* Nb3RuPt2 (space group Pmma, orthorhombic): r²SCAN avg. Bader charge (Nb) 1.15 e, avg. Bader charge (Ru) -0.94 e, avg. Bader charge (Pt) -1.25 e
* Rb3LaPu2Te6 (space group C2/m, monoclinic): r2SCAN+rVV10 calculated energy gap 0.92 eV
* ScPt2Cu (space group P4/mmm, tetragonal): r²SCAN interband ε2 at 0.5 eV 5.2, interband ε2 at 0.75 eV 11, interband ε2 at 1 eV 16, interband ε2 at 1.25 eV 27, interband ε2 at 1.5 eV 46, interband ε2 at 2 eV 35
* Ca3Ir4Sn13 (space group Pm-3n, cubic): r²SCAN calculated Eg^SOC 0.00 eV [experiment: band gap 0 eV (cP40, a metal, no gap)]
* Hf2As (space group Pnnm, orthorhombic): r²SCAN DOS at the Fermi level 0.51 per eV per atom
* LiMnTiF6 (space group P321, trigonal): r2SCAN+U onset of opposite-spin states below the top of the valence band 1.48 eV, absolute difference between majority- and minority-spin CBM energies 0.66 eV
* CuAuZn5 (space group Imma, orthorhombic): r²SCAN free-carrier plasma energy without interband screening 6.67 eV, minimum Drude plasma frequency over polarization directions 5.79 eV, energy of the lowest plasmon mode 12.42 eV, quasi-static Q_LSPR (−ε1/ε2) at 633 nm 0.37, opaque-surface solar absorptance α_sol 28 %, T_lum (film thickness 10 nm) 14 %
* Sr2Cu4GeAs3 (space group P-4m2, tetragonal): r²SCAN mean ε2 over 800–2500 nm (interband only, no Drude term) 26
* ZnCoSi2O6 (space group C2/c, monoclinic): r2SCAN+U avg. spin mag. moment per Co (own + induced) 3 Bohr magnetons
* KSr3PtO6 (space group R-3c, rhombohedral): r²SCAN magnetization M 0.09 μB per atom
* Pd2ZnAl8 (space group C2/m, monoclinic): r²SCAN (remark: metallic, and in good metals electrons carry most of the heat) K/G 1.89, longitudinal sound velocity vL 6.29 km/s, shear wave velocity 3.50 km/s, mean sound speed 3.90 km/s, ΘD 463 K, minimum lattice thermal conductivity κ_min 1.2 W/mK
* CaPd(CO3)2 (space group R-3, rhombohedral): r²SCAN avg. spin mag. moment per Pd (own + induced) 2 Bohr magnetons